Within r2SCAN, Cu3Sn (Pmmn) (D0a structure, axes b < c < a, in shear on (010) along [001], other stresses relaxed) is found to have a strain normal to the plane (at 13.1% shear strain) of 2.5 % and a strain normal to the plane (at 14% shear strain) of 2.9 %.
Within r2SCAN, silicon carbide (SiC) (F-43m) (in shear on (001) along [110], other stresses relaxed) is found to have a strain normal to the plane (at 21% shear strain) of 4.1 %, a strain normal to the plane (at 24.5% shear strain) of 5.3 %, a strain normal to the plane (at 28% shear strain) of 6.8 %, a strain normal to the plane (at 28.5% shear strain) of 7.1 % and a strain normal to the plane (at 28.9% shear strain) of 7.3 %.